First-principles data

Q: What does r²SCAN, with independent particles give for Mn2IrBe3 [#194]?
A: The film k at 193 nm is 1.92, the thin-film refractive index (n) at λ = 193 nm is 1.08 and the thickness for OD 3 at 193 nm is 58 nm.

Q: What does r²SCAN, with independent particles give for TaIr [#123]?
A: The film k at 193 nm is 2.73, the thin-film refractive index (n) at λ = 193 nm is 2.16 and the thickness for OD 3 at 193 nm is 38 nm.

Task: estimate the r²SCAN, with independent particles result for BiSb [#160].
Answer: film k at 193 nm 1.54 and thin-film refractive index (n) at λ = 193 nm 0.89